formula & space group & case & functional & result \\
\hline
SrIr$_{2}$GeSi & I4mm & - & DFT-r2SCAN & unscreened plasma energy of free electrons 4.07 eV; least unscreened plasma energy over polarisations 3.58 eV; lowest plasmon 15.25 eV; sunlight absorbed by an opaque piece 52 %; daylight through a 10 nm film 34 %; width of hyperbolic range 0.00 eV \\
Ce2AsBr2 & P-3m1 & - & r²SCAN+rVV10 & net moment 0.0 μB per atom \\
Mg2GaSn & P4/mmm & - & DFT-r2SCAN & permittivity at 633 nm (ε1) -1.9; permittivity at 633 nm (ε2) 13 \\
BaSrAm$_{2}$O$_{6}$ & P2$_{1}$/m & - & DFT-r2SCAN & energy above hull 14 meV/atom; cohesive energy 5.61 eV/atom; density 8.29 g/cm³; formation energy with spin-orbit coupling -3.152 eV/atom \\
Mg$_{2}$IrIn & I$\bar{4}$m2 & - & DFT-r2SCAN & colour CIELAB (L*) 75; colour CIELAB (a*) -2; colour CIELAB (b*) -3; colour CIELAB (C*) 4 \\
PdSb$_{3}$Se$_{6}$ & P2$_{1}$/m & 121Sb Mössbauer effect & r²SCAN+rVV10 & mean isomer shift against InSb -5.17 mm/s \\
V2WRu5 & Pbam & - & DFT-r2SCAN & reflectance (450 nm) 66 %; reflectance (550 nm) 66 %; reflectance (633 nm) 64 %; reflectance (650 nm) 64 % \\
KCr2Cl6 & P-31m & - & r²SCAN+U+rVV10 & volume 26 Å³ per atom \\
Mg$_{5}$TaPt$_{6}$ & Cmmm & - & DFT-r2SCAN & permittivity at 633 nm (ε1) -5.7; permittivity at 633 nm (ε2) 25 \\
CuMg$_{30}$AlO$_{32}$ & P4/mmm & - & DFT-r2SCAN & electron mass (in the ab plane) 0.38 m_e; electron mass (along c) 0.37 m_e \\
Ba$_{4}$Mn$_{3}$HfO$_{12}$ & R$\bar{3}$m & - & r²SCAN+U & distance to the next valence band of its spin 0.02 eV \\
C$_{16}$H$_{14}$FeN$_{5}$O$_{3}$S & P$\bar{1}$ & - & r²SCAN+rVV10 & electrons per atom (filled shells, Fe 3d) 6.3; band centre from the valence band top (filled shells, Fe 3d) -2.12 eV; electrons per atom (filled shells, C 2p) 2.8; band centre from the valence band top (filled shells, C 2p) -5.10 eV; electrons per atom (filled shells, O 2p) 4.2; band centre from the valence band top (filled shells, O 2p) -5.14 eV \\
MgIr$_{2}$Si & Cmcm & - & DFT-r2SCAN & unscreened plasma energy of free electrons 5.32 eV; least unscreened plasma energy over polarisations 2.88 eV; lowest plasmon 22.94 eV; sunlight absorbed by an opaque piece 43 %; daylight through a 10 nm film 31 %; width of hyperbolic range 0.00 eV \\
C$_{16}$H$_{11}$ClO$_{2}$ & P$\bar{1}$ & - & r²SCAN+rVV10 & nearest neighbours (C–H) 1.08 Å; nearest neighbours (C–O) 1.21 Å; nearest neighbours (C–C) 1.34 Å; nearest neighbours (C–Cl) 1.75 Å \\
Rb$_{4}$BeO$_{3}$ & P$\bar{1}$ & - & DFT-r2SCAN & energy above hull 0.0 meV/atom; cohesive energy 3.56 eV/atom; density 4.09 g/cm³ \\
Zn$_{4}$Al$_{5}$ & I4/mmm & - & DFT-r2SCAN & energy of formation 0.0 eV per atom \\